Simulation summary

At the DD-PBE0 level, interstitial H in amorphous In-Si oxide (In:Si = 5:1) (155-atom sample no. 6, Fermi level at the conduction band minimum, against ½H2) (remark: a learned potential made the glass; the activation energy is too high, to judge by measurements on In-Ga-Zn oxides) shows an E_f + E_m (lowest formation energy, long-range migration barrier), q = +1 of 0.54 eV.
At the DD-PBE0 level, interstitial H in amorphous In2O3 (in cells of 150 atoms) (realization no. 2 of the 150-atom cell, electron chemical potential at the CBM, atomic reference ½H2) (remark: a learned potential made the glass; the activation energy is too high, to judge by measurements on In-Ga-Zn oxides) shows an E_f + E_m (lowest formation energy, long-range migration barrier), q = +1 of -0.14 eV.